DFT results

Ca2Pt4SnGe3 (P-4m2) | r2SCAN | interband contribution to ε_2 at 0.5 eV 53 | interband contribution to ε_2 at 0.75 eV 45 | interband contribution to ε_2 at 1 eV 38 | interband contribution to ε_2 at 1.25 eV 27 | interband contribution to ε_2 at 1.5 eV 24 | interband contribution to ε_2 at 2 eV 12
τ-boride Ni21Hf2B6 | r2SCAN | interband contribution to ε_2 at 3 eV 13 | interband contribution to ε_2 at 5 eV 9.2
BaCuSi2 (Pmmn) | r2SCAN | interband contribution to ε_2 at 3 eV 18 | interband contribution to ε_2 at 5 eV 6.7
orthorhombic GaZn3Hf4 (Pmm2) | r2SCAN | interband contribution to ε_2 at 3 eV 8.8 | interband contribution to ε_2 at 5 eV 11
YScPtAu (F-43m) | r2SCAN | interband contribution to ε_2 at 3 eV 4.4 | interband contribution to ε_2 at 5 eV 13
La3Al4Sn2 (P-62m) | r2SCAN | interband contribution to ε_2 at 3 eV 17 | interband contribution to ε_2 at 5 eV 6.2
α-Mn-type Re24Hf5 | r2SCAN | interband contribution to ε_2 at 3 eV 27 | interband contribution to ε_2 at 5 eV 16
Sr3Pt2Au (Cmmm) | r2SCAN | interband contribution to ε_2 at 0.5 eV 9.2 | interband contribution to ε_2 at 0.75 eV 5.8 | interband contribution to ε_2 at 1 eV 6.7 | interband contribution to ε_2 at 1.25 eV 9.7 | interband contribution to ε_2 at 1.5 eV 15 | interband contribution to ε_2 at 2 eV 18
hexagonal AuCuTa (P-6m2) | r2SCAN | interband contribution to ε_2 at 3 eV 15 | interband contribution to ε_2 at 5 eV 8.5
Ru6CuP4 (P-6m2) | r2SCAN | interband contribution to ε_2 at 0.5 eV 73 | interband contribution to ε_2 at 0.75 eV 52 | interband contribution to ε_2 at 1 eV 40 | interband contribution to ε_2 at 1.25 eV 33 | interband contribution to ε_2 at 1.5 eV 27 | interband contribution to ε_2 at 2 eV 26
orthorhombic Pd6SiBi2 (Immm) | r2SCAN | interband contribution to ε_2 at 3 eV 11 | interband contribution to ε_2 at 5 eV 6.1
rhombohedral Zn2IrSr (R3m) | r2SCAN | interband contribution to ε_2 at 3 eV 7.6 | interband contribution to ε_2 at 5 eV 3.3